Computed values

Task: estimate the r2SCAN+rVV10 result for fcc Pt(111) grown on hexagonal YGa2(11-20), lattice match 2.
Answer: work of separation 4.26 J/m², shortest distance across 2.48 Å and contact potential 1.55 eV